Compound; Space group; Case; Theory; Remark; Result
HfSiO4; I41/amd; P on Si's site, net spin 1 μB at charge -4 and 0 μB at charge -5; HISS; "it has rearranged away from the named sites; one charge is never the lowest (negative U); an unsure charge correction"; "ΔQ in the one-dimensional configuration coordinate diagram (-4/-5) 6.18 amu^½ Å; largest shift in atomic position between the relaxed -4 and -5 charge states 0.72 Å"
the gas-phase reaction Mo(MeCp)(CO)2(NO) + C6H5OH → Mo(OC6H5)(CO)2(NO) + MeCpH; -; "second reactant: a molecular model of a phenolic hydroxyl; surface modeled: an oxidised carbon mask, or a resist; MeCpH: 1-methylcyclopentadiene"; ωB97X-D3(BJ); the new group bends back onto the metal, which a surface may not allow; "Mo–O internuclear separation for the new bond in the first-listed product 2.05 Å; BO_Mayer(Mo–O) of the new bond in product 1 0.59; q_Hirshfeld(Mo) in product 1 0.46 e"
MoP; P-6m2, hexagonal; free-standing 1.13 nm thick (11-20) film, 7-atomic-layer film with current flowing along [0001] at 300 K; PBEsol on rescaled r²SCAN geometries; "not checked against measurements; functionals differ widely on its moments; very sensitive to the Fermi level"; "ballistic conductance divided by width (Gb/W) 6.47 G₀/nm; ballistic Landauer conductance per cross-sectional area G/A 0.445 ×10¹⁵ S/m²; (G_bal/A)/(G_bal/A)_bulk 0.587; conductivity ratio σ/σ_bulk assuming equal, constant relaxation times 0.242"
bare Cu(111) versus amorphous SiO2 with 4.1 OH per nm²; -; "initial uptake of tetrakis(dimethylamido)hafnium after the inhibitor acetic acid (100 Pa; a layer with a one-molecule gap in each cell wherever it stays), precursor at 10 Pa"; transition-state theory on rev-vdW-DF2//r²SCAN+rVV10 (no better than guessing on published processes); "this method missed its lab check on sticking probabilities; first steps on ideal surfaces, not a film's selectivity; one patch of a glass that a learned potential made; the limits are for a further step that takes 1 s or no time; the slab has a lower form; this approach missed its lab check on selectivity; uptake on Cu(111) is rough; uptake on SiO2 is rough"; "lower limit of log10 r_uptake(Cu(111)) − log10 r_uptake(SiO2) at 150 °C -15.0; log10(uptake rate on Cu(111) / uptake rate on SiO2) at 150 °C, upper limit -7.6"
non-crystalline In2O3; -; "O atom (bonded to 3 In; 3.55 Å from the defect) at interstitial H (charge +1; as a hydroxyl; nearest metals In at 2.7 Å, In at 2.7 Å, In at 2.8 Å, In at 3.1 Å and In at 3.3 Å)"; LAK on r²SCAN geometries; "such values missed their lab check; a learned potential made the glass; includes a lasting rearrangement of the glass"; ¹⁷O quadrupolar coupling constant C_Q 5.09 MHz
gas-phase dissociative electron attachment e⁻ + AlMe2(OH2) → AlMe(OH2) + CH3⁻; -; -; ωB97M-V//ωB97X-D3(BJ); not checked against measurements; Eth (thermochemical, 0 K) 1.93 eV
amorphous In-Zn oxide (In:Zn = 1:3); -; "O vacancy holding two H (charge +1; with a neutral H atom or a hole on O)"; LAK on r²SCAN geometries; "not checked against measurements; a learned potential made the glass; such forms are almost never the stable ones; some sites aren't minima in HSE06; some sites ionize in HSE06"; "site-averaged root-mean-square width of the overall ESR hyperfine envelope from In, Ga and H nuclei (4 sites) 10.5 mT; σ of the entire EPR pattern (In, Ga and H hfs), min of 4 sites 7.7 mT; SD of the complete ESR hyperfine pattern from In, Ga and H (maximum of 4 sites) 12.9 mT; 1σ dispersion across 4 sites of the root-mean-square width of the complete electron paramagnetic resonance spectrum from In, Ga and H hyperfine couplings 2.4 mT"
amorphous MoO3 slab with a surface OH density of 4.1 per nm², modeling the native oxide on molybdenum; -; "reaction O-H* + Hf(NMe2)4 → O-Hf(NMe2)3* + HNMe2 (Hf(NMe2)4 = tetrakis(dimethylamido)hafnium) at a full inhibitor layer of (dimethylamino)trimethylsilane (bound by SiMe3(NMe2) + H* → SiC3H9* + C2H7N; 2.7 per nm²), less one molecule per cell,, surface cell area 1.46 nm², p = 10 Pa"; transition-state theory on optB88-vdW//r²SCAN+rVV10; "not checked against measurements; from a constrained structure, not a true saddle; its electronic state is in doubt; one patch of a glass that a learned potential made; the true top may be higher; with estimated vibrations"; "common logarithm of the net per-site reaction rate in s⁻¹ at 150 °C, competition from other reactions ignored 3.5; common logarithm of the net per-site reaction rate in s⁻¹ at 250 °C, competition from other reactions ignored 4.0; common logarithm of the net per-site reaction rate in s⁻¹ at 350 °C, competition from other reactions ignored 3.4"
a free-standing (11-20) film of 10 cation layers cut from wurtzite (P63mc) AlN; -; bare; r²SCAN+rVV10; not checked against measurements; "mean Bader charge of the cations in cation layer 1, counted inward from the surface and averaged over the two faces 2.35 e; mean Bader charge of the cations in cation layer 2, counted inward from the surface and averaged over the two faces 2.42 e; mean Bader charge of the cations in cation layer 3, counted inward from the surface and averaged over the two faces 2.41 e; mean Bader charge of the cations in cation layer 4, counted inward from the surface and averaged over the two faces 2.42 e; mean Bader charge of the cations in cation layer 5, counted inward from the surface and averaged over the two faces 2.42 e"
Al(CH3)Cl(ads) → AlCl(ads) + CH3(ads) on mixed-terminated (Al/Co) CoAl(110); -; -; harmonic transition-state theory on rev-vdW-DF2; this method missed its lab check on barriers; "log10(kf/s⁻¹) at 200 °C 8.3; log10(kf/s⁻¹) at 300 °C 8.8; log10(kf/s⁻¹) at 400 °C 9.2; log10 kb (s⁻¹ per site, unit coverages) at 300 °C 7.2"
the gas-phase dissociation AsO2F⁺ → AsOF⁺ + O; -; -; ωB97M-V//ωB97X-D3(BJ); "not checked against measurements; unsure, as CCSD(T) disagrees"; reaction energy for dissociation at 0 K 1.48 eV
NH2OH-induced Si-O bond rupture in the Si(OSiH3)(OH)2-OSiH3 cluster model of SiO2 in aqueous media with the reagent's O as the donor atom; -; 1 M etchant, 3 more waters treated explicitly, associative channel; PBE0-D3(BJ)/SMD//B3LYP-D4; "this method missed its lab check; the change with temperature is unreliable"; log10 of the Eyring rate constant per bond (s⁻¹) at 80 °C and 1 M etchant -1.9
Cu; Fm-3m, cubic; uniaxial deformation normal to the (111) planes, Poisson effect suppressed; r2SCAN; -; "smallest Christoffel matrix eigenvalue ρv² over all directions at 12% tensile strain 3.7 GPa; smallest Christoffel matrix eigenvalue ρv² over all directions at 15% tensile strain -1.2 GPa"
TiN(100) (clean surface); -; "MoOCl4 adsorbed on a full inhibitor layer of butanal (bound by butanal → C4H7O* + ½ H2; 5.6 per nm²), supercell area of 1.78 nm²"; r²SCAN+rVV10; the adsorbed precursor is ionized, so this holds only at about one per cell; "shortest chlorine–hydrogen distance, from the molecule to an inhibitor 2.70 Å; precursor Mo height relative to the top of the undisturbed layer (highest heavy atom) 0.4 Å; net Bader charge on the adsorbed molecule -0.80 e"
amorphous MoO3 with 4.1 OH per nm² (a model of molybdenum's native oxide) versus amorphous SiO2 with 4.1 OH per nm²; -; initial uptake of MoOF4 with no inhibitor, precursor at 10 Pa; transition-state theory on ωB97M-V//r²SCAN+rVV10 (no better than guessing on published processes); "r2SCAN+rVV10 missed its lab check on sticking probabilities; first steps on ideal surfaces, not a film's selectivity; one patch of a glass that a learned potential made; the slab has a lower form; this approach missed its lab check on selectivity; uptake on oxidised Mo is rough"; "decades of uptake selectivity, oxidised Mo over SiO2, at 250 °C -4.3; decades of uptake selectivity, oxidised Mo over SiO2, at 400 °C -2.7; decades of uptake selectivity, oxidised Mo over SiO2, at 550 °C -1.8"
dissociation of adsorbed C2H2 into 2 adsorbed CH on Ir(111) at a Si precoverage of 16.5 nm⁻²; -; A = 1.03 nm²; rev-vdW-DF2; "not checked against measurements; the surface itself rearranges; the layer rearranges into a lower form than its reference; the layer has a lower arrangement that the search missed; the layer is metastable"; reaction energy with each species adsorbed separately -1.26 eV
FeB-type YPt; -; relaxed using the r2SCAN functional, b the shortest axis and a the longest; LAK; -; "G/A (ballistic) across (001) 0.363 ×10¹⁵ S/m²; G/A (ballistic) across (100) 0.489 ×10¹⁵ S/m²; G/A (ballistic) across (010) 0.517 ×10¹⁵ S/m²; G/A (ballistic) across (110) 0.508 ×10¹⁵ S/m²; G/A (ballistic) across (101) 0.416 ×10¹⁵ S/m²; G/A (ballistic) across (011) 0.448 ×10¹⁵ S/m²"
gaseous SnMe3(OPh)⁻; -; doublet, anion of: trimethyl(phenoxo)tin; ωB97X-D3(BJ); -; maximum C–Sn–O valence angle 168 degrees
ferroelectric LiTaO3; R3c, rhombohedral; Mo-on-Ta substitution; r²SCAN with HSE06 band edges; "a charge may not be stable; such peaks were too low in GaN"; emission peak energy for radiative hole capture in charge state 0 2.54 eV
clean Si(001)-2x1, one subsurface P just under the site; -; reaction Si2H6(g) → Si2H5* + H* (dissociative adsorption) at the two atoms of one dimer (bare Si and bare Si), surface supercell of 2.36 nm²; r²SCAN+rVV10; not checked against measurements; "reactant adsorption energy (negative if bound) -0.61 eV; reaction energy relative to the separated reactants -2.49 eV"
the gas-phase dissociation AlHBr⁺ → AlBr + H⁺; -; -; ωB97M-V//ωB97X-D3(BJ); not checked against measurements; reaction energy for dissociation at 0 K 7.60 eV
La-doped wurtzite AlN with La on 8.33% of cation sites; -; (0001) monodomain film, in-plane biaxial strain +1%, a single quasi-random Al44La4N48 configuration; r2SCAN; not checked against measurements; "stiffness tensor element c11 321 GPa; stiffness tensor element c12 120 GPa; stiffness tensor element c13 104 GPa; stiffness tensor element c33 315 GPa; stiffness tensor element c44 102 GPa"
gas-phase reaction SeH(NHtBu) → Se + tBuNH2; -; -; r²SCAN-D4//PBE0-D3(BJ); "not checked against measurements; the products need a change of spin"; enthalpy of activation at 298 K (one step) 130.3 kJ mol⁻¹
amorphous In-Ga-Zn oxide (In:Ga:Zn = 2:1:1); -; "O atom (neighbours Ga at 1.87 Å (which has 5 O), In at 2.09 Å (4 O), In at 2.19 Å (5 O); 1.52 Å from the defect) at an O vacancy (charge +2; the missing O was bonded to 2 In, 1 Ga and 1 Zn; nearest metals In at 2.1 Å, Zn at 2.4 Å, Ga at 2.4 Å, In at 2.7 Å and In at 3.5 Å)"; LAK with a full core hole on r²SCAN geometries; "such values missed their lab check; a learned potential made the glass; the structure isn't a minimum in HSE06"; "O K-edge absorption onset shift relative to the same atom without the defect -0.16 eV; O K-edge XAS spectral centroid relative to that of the same atom in the absence of the defect -0.17 eV"